wurtzite GaSb by PET-MAD-S 1.6 (machine-learned potential) → volume 28.9 Å3/atom